First-principles data

coincidence interface of Ir(111) with TiN(001), 16:11 heterointerface supercell, azimuthal angle 4.3°, misfit strain of 3.6% and 0.3% accommodated in TiN; RPBE (remark: the same calculation in r2SCAN missed its lab check; an idealized interface; the partner is strained, as a thick film wouldn't be; a lower structure may exist); work of adhesion (W_adh) 1.39 J m⁻²
metal stack of fcc Rh(111), 4 atomic planes of hexagonal close-packed Ti(0001), and fcc Rh(111), layers given from bottom to top, coincidence supercell of 16:13:16 surface cells, strain ≤ 1%, close-packed directions rotated by 14° then 14° from one crystal to the next, both leads in the same orientation; DFT (PBEsol) (remark: the same calculation in r2SCAN missed its lab check; an idealized interface); W_ad (Ti/upper Rh) 5.70 J m⁻²
(0001)/(111)-oriented Ru(hcp)/Rh(fcc) interface, listed from the bottom up, strained by up to 0.3%, each crystal's close-packed rows turned from the last one's by 22°; DFT (r2SCAN) (remark: this method missed its lab check; an idealized interface; it has moments that may be an artifact); work of adhesion of Rh on Ru 4.55 J m⁻²
the bcc Mo(001) / Si-terminated fluorite CoSi2(001) junction, listed from the bottom up, matched at 13:9 surface cells, strained by up to 0.4%, each crystal's close-packed rows turned from the last one's by 34°; RPBE (remark: the same calculation in r2SCAN missed its lab check; an idealized interface); W_ad of the Mo/CoSi₂ interface with Mo below 3.78 J m⁻²
fcc Cu(111) / L12 Al3Zr(111) junction, bottom-up sequence, lattice matching 16:3 (surface cells), largest strain 0.5%, in-plane rotation of close-packed rows 30° per successive crystal; DFT (r2SCAN) (remark: this method missed its lab check; an idealized interface); W_ad of the Cu/Al₃Zr interface with Cu below 2.46 J m⁻²
coincidence interface of Cu(111) with Ti-terminated TiN(111), 4:3 heterointerface supercell, azimuthal angle 30°, misfit strain of -2.4% and -2.4% accommodated in TiN; DFT (PBEsol) (remark: the same calculation in r2SCAN missed its lab check; an idealized interface); work of adhesion (W_adh) 3.87 J m⁻²
hcp Ru(0001) / I4/mmm Al4Ca(100) junction, bottom-up sequence, lattice matching 29:4 (surface cells), largest strain 2.2%, in-plane rotation of close-packed rows 9° per successive crystal; DFT (PBEsol) (remark: the same calculation in r2SCAN missed its lab check; an idealized interface); W_ad of the Ru/Al₄Ca interface with Ru below 3.65 J m⁻²
N-terminated rock-salt TiN(111) barrier layer of 11 atomic planes between fcc Rh(111) leads, bottom-up layer order, 9:7:9 surface meshes in the common cell, largest strain 1.2%, in-plane misorientation of close-packed rows 19° between layers 1 and 2 and 19° between layers 2 and 3, twinned electrodes; DFT (PBEsol) (remark: the same calculation in r2SCAN missed its lab check; an idealized interface); thermodynamic work of adhesion, upper rhodium on TiN 2.48 J m⁻²
hcp Ru(0001) / W-terminated W5Si3-type W5Si3(110) junction, bottom-up sequence, lattice matching 16:3 (surface cells), largest strain 0.9%, in-plane rotation of close-packed rows 9° per successive crystal; RPBE (remark: the same calculation in r2SCAN missed its lab check; an idealized interface; a lower structure may exist); W_ad of the Ru/W₅Si₃ interface with Ru below 4.66 J m⁻²
the fcc Cu(111) / D022 Al3Nb(112) junction, listed from the bottom up, matched at 15:3 surface cells, strained by up to 2.1%, each crystal's close-packed rows turned from the last one's by 11°; DFT (r2SCAN) (remark: this method missed its lab check; an idealized interface); W_ad of the Cu/Al₃Nb interface with Cu below 2.85 J m⁻²
hcp Os(0001)–bcc Mo(110) contact, bottom-up sequence, lattice matching 15:14 (surface cells), largest strain 0.7%, in-plane rotation of close-packed rows 11° per successive crystal; RPBE (remark: the same calculation in r2SCAN missed its lab check; an idealized interface); work of adhesion of Mo on Os 4.48 J m⁻²
bcc-Mo(110)/B1-HfN(001)/bcc-Mo(110) trilayer with 4 atomic layers of HfN, bottom/middle/top, surface cell ratio 7:5:7, ε_max = 1.7%, in-plane rotation of close-packed rows between adjacent crystals 9° (lower interface), 9° (upper interface); DFT (r2SCAN) (remark: this method missed its lab check; an idealized interface); thermodynamic work of adhesion, upper molybdenum on HfN 2.67 J m⁻²
coherent interface of C54 TiSi2(001) with O-terminated α-quartz SiO2(0001), lattice-matched with 1:1 surface cells at a relative rotation of 0.1°, SiO₂ lattice strained -2.9% and -3.4%, lattice parameters ordered a < b < c; r2SCAN+rVV10 (remark: the same calculation in r2SCAN missed its lab check; an idealized interface; the partner is strained, as a thick film wouldn't be; the bare oxygen-rich face may have a lower form); work of adhesion (W_adh) 6.40 J m⁻²; interfacial work of separation, each face keeping its own interfacial atoms 6.76 J m⁻²
the hcp Ru(0001) / I4/mmm Pt2Si(112) junction, listed from the bottom up, matched at 15:4 surface cells, strained by up to 1.9%, close-packed rows parallel; RPBE (remark: the same calculation in r2SCAN missed its lab check; an idealized interface); W_ad of the Ru/Pt₂Si interface with Ru below 2.69 J m⁻²
the fcc Ir(111) / L10 TiAl(101) junction, listed from the bottom up, matched at 4:2 surface cells, strained by up to 2.5%, close-packed rows parallel; DFT (r2SCAN) (remark: this method missed its lab check; an idealized interface); W_ad of the Ir/TiAl interface with Ir below 5.51 J m⁻²
the bcc Mo(110) / δ-Ni2Si(010) junction, listed from the bottom up, matched at 9:2 surface cells, strained by up to 2.4%, each crystal's close-packed rows turned from the last one's by 6°; RPBE (remark: the same calculation in r2SCAN missed its lab check; an idealized interface); W_ad of the Mo/Ni₂Si interface with Mo below 3.42 J m⁻²
bcc Ta(110)/fcc Ir(111) interface, bottom-up sequence, lattice matching 5:6 (surface cells), largest strain 0.6%, in-plane rotation of close-packed rows 19° per successive crystal; DFT (PBEsol) (remark: the same calculation in r2SCAN missed its lab check; an idealized interface); work of adhesion of Ir on Ta 5.75 J m⁻²
interface between fcc Cu(111) and hcp Ru(0001), bottom-up sequence, lattice matching 16:13 (surface cells), largest strain 1.9%, in-plane rotation of close-packed rows 14° per successive crystal; DFT (PBEsol) (remark: the same calculation in r2SCAN missed its lab check; an idealized interface); work of adhesion of Ru on Cu 3.67 J m⁻²
the fcc Cu(111) / CsCl-type RuSi(110) junction, listed from the bottom up, matched at 20:9 surface cells, strained by up to 1.1%, each crystal's close-packed rows turned from the last one's by 14°; DFT (PBEsol) (remark: the same calculation in r2SCAN missed its lab check; an idealized interface); W_ad of the Cu/RuSi interface with Cu below 2.82 J m⁻²
MnP-type NiSi(010) / C11b WSi2(110) junction, bottom-up sequence, lattice matching 5:8 (surface cells), largest strain 2.2%, in-plane rotation of close-packed rows 2° per successive crystal; RPBE (remark: the same calculation in r2SCAN missed its lab check; an idealized interface); W_adh for NiSi (bottom)/WSi₂ (top) 2.72 J m⁻²
the hcp Ru(0001) / Os2Al3-type Ru2Al3(110) junction, listed from the bottom up, matched at 15:3 surface cells, strained by up to 1.8%, each crystal's close-packed rows turned from the last one's by 25°; DFT (PBEsol) (remark: the same calculation in r2SCAN missed its lab check; an idealized interface); W_ad of the Ru/Ru₂Al₃ interface with Ru below 4.31 J m⁻²
C2/m CuAl(010) / 4 atomic planes of hcp Ru(0001) / C2/m CuAl(010) junction, bottom/middle/top, surface cell ratio 1:11:1, ε_max = 3.5%, in-plane rotation of close-packed rows between adjacent crystals 5° (lower interface), 5° (upper interface); RPBE (remark: the same calculation in r2SCAN missed its lab check; an idealized interface); work of adhesion (W_adh) of the upper CuAl to the Ru interlayer 3.37 J m⁻²
bcc W(110) / 4 atomic planes of W2N (fcc metal with ordered N in half of its octahedral holes)(001) / bcc W(110) junction, bottom/middle/top, surface cell ratio 8:3:8, ε_max = 3%, in-plane rotation of close-packed rows between adjacent crystals 8° (lower interface), 8° (upper interface); DFT (PBEsol) (remark: the same calculation in r2SCAN missed its lab check; an idealized interface; a layer is distorted or partly rebuilt; a lower structure may exist); thermodynamic work of adhesion, upper tungsten on W₂N 5.28 J m⁻²
hcp Ru(0001)–bcc Mo(001) contact, bottom-up sequence, lattice matching 5:3 (surface cells), largest strain 2.6%, in-plane rotation of close-packed rows 14° per successive crystal; RPBE (remark: the same calculation in r2SCAN missed its lab check; an idealized interface; a lower structure may exist); work of adhesion of Mo on Ru 4.03 J m⁻²